DFT results

At the hybrid DFT (HSE06) level, the AuPt(100) surface (P4/nmm, no. 129) (11.2-Å-thick slab) shows a density of states within about 0.2 eV of the Fermi level of 0.432 states/eV per atom.

According to hybrid DFT (HSE06), the InNbHf(110) surface (I4mm, no. 107) (22.6-Å-thick slab) has a density of states within about 0.2 eV of the Fermi level of 0.877 states/eV per atom.